rev-vdW-DF2 predicts that an atomic Cl adlayer on the Si/Ti-terminated C54-TiSi2(131) surface (a < b < c) (surface cell area 1.11 nm²) has a work function Φ at 9.0 nm⁻² of 5.66 eV, a mean Bader partial charge summed over each adsorbate, at 9.0 adsorbates per square nanometer of -0.61 e, a work function Φ at 10.0 nm⁻² of 5.52 eV and a mean Bader partial charge summed over each adsorbate, at 10.0 adsorbates per square nanometer of -0.62 e.
rev-vdW-DF2 predicts that BH overlayer on Ru(0001) (surface cell area 1.02 nm²) has a work function Φ at 1.0 nm⁻² of 5.36 eV, a mean Bader partial charge summed over each adsorbate, at 1.0 adsorbates per square nanometer of -0.02 e, a work function Φ at 5.9 nm⁻² of 5.47 eV, a mean Bader partial charge summed over each adsorbate, at 5.9 adsorbates per square nanometer of -0.09 e, a work function Φ at 11.8 nm⁻² of 5.48 eV and a mean Bader partial charge summed over each adsorbate, at 11.8 adsorbates per square nanometer of -0.07 e.
rev-vdW-DF2 predicts that an adlayer of RhCp on Rh(111) (1.57 nm² cell) has a work function Φ at 5.7 nm⁻² of 4.42 eV and a mean Bader partial charge summed over each adsorbate, at 5.7 adsorbates per square nanometer of -0.05 e.
rev-vdW-DF2 predicts that a layer of N adatoms on the Al-terminated (110) face of gamma-phase TiAl (surface cell area 1.37 nm²) (remark: the surface itself rearranges; lies above a mixture of thinner and denser layers in rev-vdW-DF2) has a work function Φ at 6.6 nm⁻² of 3.99 eV and a work function Φ at 8.8 nm⁻² of 4.06 eV.
r2SCAN+rVV10 predicts that a pseudomorphic Ni overlayer on Al(111) (3 ML) has a workfunction of 4.24 eV, a shortest adlayer–Al(substrate) interatomic distance, first adlayer of 2.42 angstrom, an absolute value of the Hirshfeld-projected spin moment per atom, top layer of 0.91 μ_B and a d-band centre of the outermost atomic layer, referenced to the Fermi energy of -1.52 eV.
PBEsol on rescaled r2SCAN geometries gives a freestanding 1.11-nm-thick (001)-oriented thin film of nickel monosilicide (Pnma) (16-atomic-layer slab, Si-terminated on both sides, unrelaxed spacing of 0.59 Å to the subsurface Ni layer) (remark: this method missed its lab check on elements' work functions) a WF of 4.51 eV.
rev-vdW-DF2 gives OH-covered Al/Sc-terminated Al3Sc(111) (surface cell area 1.16 nm²) a work function Φ at 0.9 nm⁻² of 4.04 eV, a mean Bader partial charge summed over each adsorbate, at 0.9 adsorbates per square nanometer of -0.94 e, a work function Φ at 3.4 nm⁻² of 3.28 eV, a mean Bader partial charge summed over each adsorbate, at 3.4 adsorbates per square nanometer of -0.93 e, a work function Φ at 6.9 nm⁻² of 2.87 eV and a mean Bader partial charge summed over each adsorbate, at 6.9 adsorbates per square nanometer of -0.90 e.
rev-vdW-DF2 predicts that an adsorbed layer of NO on Al-terminated Al3Ti(110) (surface cell area 1.4 nm²) has a work function Φ at 0.7 nm⁻² of 4.29 eV and a mean Bader partial charge summed over each adsorbate, at 0.7 adsorbates per square nanometer of -2.32 e.